{"compound": "cubic Ca1 Cd3", "space_group": "Pm-3m", "measured": "Ca1 Cd3 (phase not stated): formation enthalpy -126 kJ/mol", "method": "MACE-MPA-0 (machine-learned potential)", "formation energy from the elements [eV/atom]": -0.25}
{"compound": "monoclinic Pb1 S1 Se1 Sn1", "space_group": "P2/m", "method": "DFT (r2SCAN)", "volume per atom [Å³ per atom]": 27.0}